r2SCAN+rVV10 run on CrPCl (P-6m2), at 6 GPa finished: density of states within about 0.2 eV of the Fermi level = 0.842 states/eV per atom, spin polarisation near the Fermi level = 50.51 %, largest spin moment on one atom = 3.822 μB
LDA run on Fe5PtNi4 (P4/mmm) finished: density of states within about 0.2 eV of the Fermi level = 0.757 states/eV per atom, spin polarisation near the Fermi level = -33.56 %, largest spin moment on one atom = 2.508 μB
r2SCAN run on NiAuSn8 (C222), +2.4% biaxial strain in the (100) plane finished: density of states within about 0.2 eV of the Fermi level = 0.396 states/eV per atom, energy relative to the unstrained cell = 9.740 meV/atom, mean in-plane stress, positive in tension = 2.603 GPa
PBEsol run on HfZrTiN3 (Imm2), -3% biaxial strain in the (001) plane finished: density of states within about 0.2 eV of the Fermi level = 0.366 states/eV per atom
PBE run on Sn2Si3Ge5 (R3m) finished: density of states within about 0.2 eV of the Fermi level = 0.064 states/eV per atom
PBE run on TiHfCN (R3m), +3.6% uniaxial strain along [0001] finished: density of states within about 0.2 eV of the Fermi level = 0.317 states/eV per atom, mean Fermi velocity = 6.300 10⁵ m/s, energy relative to the unstrained cell = 18.35 meV/atom, uniaxial stress, positive in tension = 14.95 GPa
LDA run on HfTiNb2N4 (P2/m) finished: density of states within about 0.2 eV of the Fermi level = 0.398 states/eV per atom
revPBE run on Ta2NbWC4 (R3m), +4.5% shear strain between [1-100] and [11-20] finished: density of states within about 0.2 eV of the Fermi level = 0.345 states/eV per atom
vdW-DF run on VTaCSi (R3m) finished: density of states within about 0.2 eV of the Fermi level = 0.917 states/eV per atom, mean Fermi velocity = 3.414 10⁵ m/s
PW91 run on MoTaAs3 (C2/m), +1% uniaxial strain along [100], other dimensions held finished: density of states within about 0.2 eV of the Fermi level = 0.444 states/eV per atom
PBE run on CdBe4Au3 (R3) finished: density of states within about 0.2 eV of the Fermi level = 0.209 states/eV per atom
r2SCAN run on FePt2Ni (P4/mmm), +3% biaxial strain in the (110) plane, other dimensions held finished: density of states within about 0.2 eV of the Fermi level = 0.583 states/eV per atom, spin polarisation near the Fermi level = -47.49 %, largest spin moment on one atom = 3.519 μB